amorphous Al$_{2}$O$_{3}$ film surface with an areal OH density of 7.2/nm², reaction Mo(cht)(CO)3 → Mo(cht)(CO)2* + CO (Mo(cht)(CO)3 = tricarbonyl(cycloheptatriene)molybdenum), lateral cell area: 1.11 nm²
functional: optB88-vdW//r²SCAN+rVV10
remark: not checked against measurements; one patch of a glass that a learned potential made; the slab has a lower form
reaction energy to the adsorbed products, relative to the separated reactants: -0.38 eV
ΔE$_{rxn}$ (separated reactants → separated products): -0.04 eV
by-product desorption energy: 0.35 eV

NiSi (Pnma), vacancy-assisted Fe migration, substitutional on the Ni site, paired with a Ni vacancy, b < a < c setting
functional: PBEsol on r²SCAN geometries
remark: not checked against measurements
solute–vacancy binding enthalpy at 0 K (positive when the pair is bound): 0.06 eV

Al (Fm-3m), Si-N pair (Si on Al's site and interstitial N), 108-site supercell, 3.34 Å apart, sharing 2 host neighbours, N beside 4 Al
functional: DFT-r2SCAN
closest N-Al contact: 1.85 Å

reaction of [Co(C$_{2}$H$_{3}$N$_{3}$)(H$_{2}$O)$_{5}$]²⁺ with C$_{2}$H$_{3}$N$_{3}$ in water to give [Co(C$_{2}$H$_{3}$N$_{3}$)$_{2}$(H$_{2}$O)$_{4}$]²⁺ and H$_{2}$O, ligand, in any protonation state: 1,2,4-triazole
functional: r²SCAN-D4/SMD//B3LYP-D4 with no outer waters
remark: the same calculation in ωB97M-V/SMD missed its lab check; the method's mean absolute error on like measurements is 8.8 log units
log K for binding at 25 °C: -0.4